- BeGeN$_{2}$ (Pna2$_{1}$), p-type carriers: HSE06 with spin–orbit coupling Seebeck coefficient α for a doping density of 1e+18/cm³ at 600 K 689 uV/K, Seebeck coefficient α for a doping density of 1e+19/cm³ at 600 K 492 uV/K, Seebeck coefficient α for a doping density of 1e+20/cm³ at 600 K 300 uV/K, Seebeck coefficient α for a doping density of 1e+21/cm³ at 600 K 134 uV/K